DFT results

formula; symmetry; case; method; result
Cu; Fm-3m; Si-Ti pair (Si on Cu's site and Ti on Cu's site), 108-site supercell, 4.43 Å apart, on lattice sites 4.37 Å apart, sharing 2 host neighbours; DFT-r2SCAN; "change in relaxation volume upon pair formation -0.1 Å^3; max. displacement of a matrix atom 0.05 Å; net Bader charge of silicon 0.11 e; d_min(Si-Cu) 2.50 Å; displacement of Si from the ideal lattice site 0.03 Å; net Bader charge of titanium 1.39 e"
Ru; P63/mmc; Si-O pair (Si on Ru's site and interstitial O), 96-site supercell, 3.19 Å apart, sharing 2 host neighbours, O beside 4 Ru; DFT-r2SCAN; "change in relaxation volume upon pair formation 0.1 Å^3; max. displacement of a matrix atom 0.37 Å; net Bader charge of silicon 0.31 e; d_min(Si-Ru) 2.59 Å; displacement of Si from the ideal lattice site 0.08 Å; net Bader charge of oxygen -0.96 e"
Mo; Im-3m; Cu-P pair (Cu on Mo's site and P on Mo's site), 108-site supercell, 4.45 Å apart, on lattice sites 4.46 Å apart, sharing 2 host neighbours; DFT-r2SCAN; "change in relaxation volume upon pair formation 0.0 Å^3; max. displacement of a matrix atom 0.06 Å; net Bader charge of copper -0.38 e; d_min(Cu-Mo) 2.74 Å; displacement of Cu from the ideal lattice site 0.02 Å; net Bader charge of phosphorus -1.01 e"
cubic Rh; Fm-3m; substitutional-interstitial Ru-O pair (Ru on the Rh site), 108-site cell, d_pair = 4.20 Å, 1 host neighbor in common, CN(O–Rh) = 4; DFT-r2SCAN; "change in relaxation volume upon pair formation -0.1 Å^3; max. displacement of a matrix atom 0.27 Å; net Bader charge of ruthenium 0.24 e; d_min(Ru-Rh) 2.54 Å; displacement of Ru from the ideal lattice site 0.05 Å; net Bader charge of oxygen -0.85 e"